Calculated properties

ZrPt2Cu (space group P4/mmm)
functional: r²SCAN
bulk modulus: 203 GPa

MgZnS2 (space group P-4m2)
functional: r2SCAN+rVV10
bulk modulus: 70 GPa

Cd2ZnSe2S (space group Cmc21)
functional: r²SCAN
bulk modulus: 59 GPa

GdHg3 (space group P63/mmc)
functional: r²SCAN
bulk modulus: 67 GPa

BiInO2 (space group R-3m)
functional: r2SCAN+rVV10
bulk modulus: 129 GPa

Na2B12H12 (space group P21/c)
functional: r²SCAN
bulk modulus: 14 GPa

ZnBe2Te3 (space group Imm2)
functional: r²SCAN
bulk modulus: 56 GPa

SrPd2Zn3 (space group P6/mmm)
functional: r²SCAN
bulk modulus: 89 GPa